Calculated properties

crystal & symmetry & system & functional & remark & net spin within the atom's Voronoi cell [electrons] \\
\hline
monoclinic HfO2 & P21/c & Sr on Hf's site next to W on Hf's site, charge +1, spin 1/2, about C1 symmetry, nucleus: Hf with 7 O at 2.01 to 2.49 Å, 2.03 Å from the atom with the most spin & PBEsol on HSE06 geometries & this charge is never the stable one & -0.010 \\